HSE06 ΔSCF on r2SCAN+rVV10 geometries run on a-Al2O3 with OH coverage of 7.2 nm⁻², Hf atom (in C16H41HfN4; bonded to 4 N, and to O of the surface) of reacted Hf(NEt2)4 (turned into C16H41HfN4 (with H from the slab, on O)), coverage 0.45 per nm² (remark: not checked against measurements; one small patch, and a learned potential made the glass; the surface is metastable, as it has a lower form; other products may be lower; less sure for a transition metal in a compound) finished: core-level Hf 4f7/2 binding-energy shift (relative to Hf bonded to 4 N in gaseous Hf(NEt2)4) = -0.02 eV
r2SCAN ΔSCF on r2SCAN+rVV10 geometries run on fluorinated monoclinic HfO2(001) with 7.6 × 10¹⁴ bridging F atoms/cm², surface Hf atom (bonded to 4 O and 2 F, and to Cl of the adsorbate; 1.0 Å below the adsorbate-free surface's top heavy atom) beside intact adsorbed BCl3, coverage 0.95 per nm² (remark: its lab check passed, but had no case like this; one of several forms of this termination; the surface is metastable, as it has a lower form; partly dissociated, with a bond stretched by over 18%; less sure for a transition metal in a compound) finished: Hf 4f7/2 core-level shift with respect to the substrate line = 0.51 eV, ΔBE_initial(Hf 4f7/2) vs. substrate peak = 0.35 eV, relaxation contribution to the Hf 4f7/2 chemical shift with respect to the substrate peak = 0.16 eV
RPBE ΔSCF on r2SCAN+rVV10 geometries run on θ-TaN(0001), with a full layer of NH in the places of the next N, Hf atom (in C6H18HfN3; bonded to 3 N, and to 3 N of the surface) of the adsorbed product of the step N-H* + Hf(NMe2)4 → N-Hf(NMe2)3* + HNMe2, coverage 1.12 per nm² (remark: not checked against measurements; an idealized termination; the program warned about the relaxation's electronic state; the slab is probably too thin, so it may be 0.4 eV off; the product may have lower forms; less sure for a transition metal in a compound) finished: ΔBE(Hf 4f7/2) + Φ(adsorbate-free surface), relative to Hf coordinated to 4 N in gaseous Hf(NMe2)4 = -2.29 eV
PBEsol ΔSCF on r2SCAN+rVV10 geometries run on W(110)-(2×1) with 0.5 ML of O in threefold hollow sites, Hf atom (in C6H18HfN3; bonded to 3 N, and to 2 O of the surface) of the adsorbed product of the step Hf(NMe2)4 → Hf(NMe2)3* + NMe2*, coverage 0.88 per nm² (remark: not checked against measurements; the product may have lower forms; less sure for a transition metal in a compound) finished: ΔBE(Hf 4f7/2) + Φ(adsorbate-free surface), relative to Hf coordinated to 4 N in gaseous Hf(NMe2)4 = 0.55 eV
HSE06 ΔSCF on r2SCAN+rVV10 geometries run on hydroxylated wurtzite ZnO(10-10) bearing terminal OH, bridging OH and H2O at 3.0, 3.0 and 3.0 per nm² respectively, Hf atom (in C8H25HfN4; bonded to 4 N, and to O of the surface) of reacted Hf(NMe2)4 (turned into C8H25HfN4 (with H from the slab, on O)), coverage 0.75 per nm² (remark: not checked against measurements; other products may be lower; less sure for a transition metal in a compound) finished: BE(Hf 4f7/2) − BE(Hf 4f7/2, Hf bonded to 4 N in gaseous Hf(NMe2)4) = 0.00 eV